Simulation summary

[r2SCAN] cubic ZrCo3B (Pm-3m): nearest neighbours (Co–B) = 1.93 Å, nearest neighbours (Zr–Co) = 2.73 Å
[r2SCAN] La4Fe3Al16 (P4/mmm): nearest neighbours (Fe–Al) = 2.48 Å, nearest neighbours (Al–Al) = 2.60 Å, nearest neighbours (La–Al) = 3.11 Å
[r²SCAN+rVV10] monoclinic RbMgZnBr5 (C2/c): nearest neighbours (Zn–Br) = 2.40 Å, nearest neighbours (Mg–Br) = 2.55 Å, nearest neighbours (Rb–Br) = 3.32 Å
[r²SCAN+rVV10] RbTbCdTe3 (Cmcm): nearest neighbours (Cd–Te) = 2.79 Å, nearest neighbours (Tb–Te) = 3.12 Å, nearest neighbours (Rb–Te) = 3.66 Å
[r²SCAN+U] tetragonal Ce3O4Te (P4/mmm): nearest neighbours (Ce–O) = 2.30 Å, nearest neighbours (Ce–Te) = 3.52 Å
[r2SCAN] Y12MgNi6 (Im-3): nearest neighbours (Ni–Ni) = 2.34 Å, nearest neighbours (Y–Ni) = 2.67 Å, nearest neighbours (Y–Mg) = 3.51 Å
[r2SCAN] tetragonal LaPdGaGe2 (I-4m2): nearest neighbours (Ge–Ge) = 2.50 Å, nearest neighbours (Ga–Ge) = 2.57 Å, nearest neighbours (Pd–Ge) = 2.57 Å, nearest neighbours (La–Ge) = 3.35 Å
[r2SCAN] Co2VGe (P63/mmc): nearest neighbours (Co–Ge) = 2.34 Å, nearest neighbours (Co–V) = 2.53 Å
[r2SCAN] orthorhombic RhIrO4 (Cmmm): nearest neighbours (Ir–O) = 1.92 Å, nearest neighbours (Rh–O) = 1.98 Å
[r2SCAN] orthorhombic V6CrFe5 (Immm): nearest neighbours (V–Fe) = 2.54 Å, nearest neighbours (V–Cr) = 2.55 Å
[r2SCAN] CaAu2S2 (I41/amd): nearest neighbours (Au–S) = 2.32 Å, nearest neighbours (Ca–S) = 2.87 Å
[r²SCAN+rVV10] triclinic UH4C8O6 (P-1): nearest neighbours (H–C) = 1.08 Å, nearest neighbours (C–O) = 1.26 Å, nearest neighbours (C–C) = 1.38 Å, nearest neighbours (U–O) = 1.78 Å